Calculated properties

[PBEsol] polar orthorhombic (Pca21) HfO2 with Gd on 6.25% of the cation sites and compensating vacancies on 1.56% of the O sites, (001) film at +1% biaxial strain, one quasi-random Hf30Gd2O63 cell, uniform polarization reversal through the tetragonal structure (remark: the same calculation in r2SCAN+rVV10 missed its lab check; the tetragonal structure is no minimum here, so the path may pass by others; real films switch at far lower fields): intrinsic coercive field from the path's steepest slope (forward) = 13.4 MV/cm, intrinsic coercive field from the path's steepest slope (backward) = 11.7 MV/cm
[PBEsol] HfO2:(La,V) in the polar Pca2₁ phase, on 3.12% and 3.12% of cation sites respectively, σ = 0, one Hf30LaVO64 SQS supercell, coherent polarization reversal with polar/spacer layer exchange (remark: the same calculation in r2SCAN+rVV10 missed its lab check; another path to the same state is lower; real films switch at far lower fields): intrinsic coercive field from the path's steepest slope (forward) = 12.5 MV/cm, intrinsic coercive field from the path's steepest slope (backward) = 13.9 MV/cm
[LDA] polar orthorhombic (Pca21) Hf0.5Zr0.5O2 with Sr on 3.12% of the cation sites and compensating vacancies on 1.56% of the O sites, biaxially strained (0%) (111) film, single Zr16Hf15SrO63 SQS, coherent polarization reversal by exchange of the polar and nonpolar spacer layers (remark: the same calculation in r2SCAN+rVV10 missed its lab check; real films switch at far lower fields): intrinsic coercive field from the path's steepest slope (forward) = 10.5 MV/cm, intrinsic coercive field from the path's steepest slope (backward) = 9.5 MV/cm
[LDA] wurtzite AlN with In on 16.7% of the cation sites and La on 16.7% of the cation sites, stress-free, one quasi-random Al32In8La8N48 cell, uniform polarization reversal through the layered hexagonal structure (remark: the same calculation in r2SCAN+rVV10 missed its lab check; real films switch at far lower fields): intrinsic coercive field from the path's steepest slope (forward) = 31.8 MV/cm, intrinsic coercive field from the path's steepest slope (backward) = 33.5 MV/cm
[r2SCAN+rVV10] Zn and Ti co-doped wurtzite GaN (16.7% and 16.7% of cation sites, respectively), film orientation (0001), biaxial strain 0%, one Ga32Zn8Ti8N48 SQS, switching path: uniform, via layered hexagonal (remark: this method missed its lab check; real films switch at far lower fields): intrinsic coercive field from the path's steepest slope (forward) = 32.3 MV/cm, intrinsic coercive field from the path's steepest slope (backward) = 32.1 MV/cm
[LDA] polar orthorhombic (Pca21) ZrO2 with Sn on 6.25% of the cation sites, (111) film at +2% biaxial strain, one quasi-random Zr30Sn2O64 cell, uniform polarization reversal through the tetragonal structure (remark: the same calculation in r2SCAN+rVV10 missed its lab check; real films switch at far lower fields): intrinsic coercive field from the path's steepest slope (forward) = 7.4 MV/cm, intrinsic coercive field from the path's steepest slope (backward) = 7.6 MV/cm
[LDA] polar orthorhombic (Pca21) Hf0.5Zr0.5O2 with Mg on 6.25% of the cation sites and compensating vacancies on 3.12% of the O sites, (001) film at +2% biaxial strain, one quasi-random Hf15Zr15Mg2O62 cell, uniform polarization reversal with the polar and spacer layers swapping roles (remark: the same calculation in r2SCAN+rVV10 missed its lab check; real films switch at far lower fields): intrinsic coercive field from the path's steepest slope (forward) = 27.3 MV/cm, intrinsic coercive field from the path's steepest slope (backward) = 23.1 MV/cm
[r2SCAN+rVV10] polar orthorhombic (Pca21) Hf0.5Zr0.5O2 with Al on 6.25% of the cation sites, Ti on 3.12% of the cation sites and compensating vacancies on 1.56% of the O sites, stress-free, one quasi-random Zr15Hf14Al2TiO63 cell, uniform polarization reversal with oxygen crossing the cation planes, through Pbcm (remark: this method missed its lab check; real films switch at far lower fields): intrinsic coercive field from the path's steepest slope (forward) = 15.9 MV/cm, intrinsic coercive field from the path's steepest slope (backward) = 15.0 MV/cm